{"formula": "(001)-oriented Ta2NbGe6 surface", "sg": "C222", "case": "13.6 Å film", "xc": "DFT (LDA)", "mean density of states in a window of roughly ±0.2 eV centred on EF [states/eV per atom]": 0.650}
{"formula": "WGe2 (tungsten digermanide)", "sg": "I4/mmm", "xc": "DFT-PBEsol", "mean density of states in a window of roughly ±0.2 eV centred on EF [states/eV per atom]": 0.279, "Fermi velocity averaged over the Fermi surface [10⁵ m/s]": 4.671}
{"formula": "RuP (ruthenium monophosphide)", "case": "(100) surface slab, about 8 Å thick, with Sb for the outermost P", "xc": "DFT-PBE", "mean density of states in a window of roughly ±0.2 eV centred on EF [states/eV per atom]": 0.747}
{"formula": "Li2AuP", "sg": "P6_3/mmc", "xc": "DFT-PBE", "mean density of states in a window of roughly ±0.2 eV centred on EF [states/eV per atom]": 0.076, "VRH shear modulus G [GPa]": 28.40, "E_VRH [GPa]": 73.70, "c11 [GPa]": 135.2, "c12 [GPa]": 81.88, "c13 [GPa]": 15.02}
{"formula": "Ni2Cu3Al5", "sg": "Cm", "xc": "DFT-PBEsol", "mean density of states in a window of roughly ±0.2 eV centred on EF [states/eV per atom]": 0.288}
{"formula": "TiTaSi2", "sg": "Immm", "xc": "DFT (LDA)", "mean density of states in a window of roughly ±0.2 eV centred on EF [states/eV per atom]": 0.485, "Fermi velocity averaged over the Fermi surface [10⁵ m/s]": 5.408}
{"formula": "(0001)-oriented hcp scandium surface", "case": "5.1 Å film", "xc": "DFT (LDA)", "mean density of states in a window of roughly ±0.2 eV centred on EF [states/eV per atom]": 2.765}
{"formula": "SbVO4", "sg": "I-4m2", "xc": "DFT-PBE", "remark": "not the ground state", "mean density of states in a window of roughly ±0.2 eV centred on EF [states/eV per atom]": 0.328, "spin polarization P close to the Fermi level [%]": 70.54, "maximum local spin moment [μ_B]": 1.611}
{"formula": "(111)-oriented L12 ZnPt3 surface", "sg": "Pm-3m", "case": "9.1 Å film", "xc": "DFT (LDA)", "mean density of states in a window of roughly ±0.2 eV centred on EF [states/eV per atom]": 1.025}
{"formula": "(010)-oriented CoCuGaAs surface", "sg": "Pmn2_1", "case": "5.8 Å film", "xc": "DFT-PBEsol", "mean density of states in a window of roughly ±0.2 eV centred on EF [states/eV per atom]": 0.767}
{"formula": "ThCd2", "case": "(11-20) surface slab, about 8 Å thick, with La for the outermost Th", "xc": "DFT-PBEsol", "remark": "doubtful", "mean density of states in a window of roughly ±0.2 eV centred on EF [states/eV per atom]": 0.949}
{"formula": "(110)-oriented Li2RhGa surface", "sg": "F-43m", "case": "4.2 Å film", "xc": "DFT-PBE", "mean density of states in a window of roughly ±0.2 eV centred on EF [states/eV per atom]": 0.448}